Within DFT-r2SCAN, oxygen-vacancy–nitrogen complex near the interface of an amorphous Al2O3 film on amorphous InGaZn4O7 (1.9 Å from interface 1 on the amorphous Al2O3 side) (remark: one site in one model; a lower structure may be missing; includes a wider rearrangement of the stack; not checked against measurements) is found to have a reaction energy of passivation with N2 as the atomic reservoir, EF at midgap of amorphous InGaZn4O7 (negative if exothermic) of 3.11 eV and an energy change on passivation from NH3, evolving 3/2 H2, with the Fermi level at midgap of amorphous InGaZn4O7 (exothermic < 0) of 4.10 eV.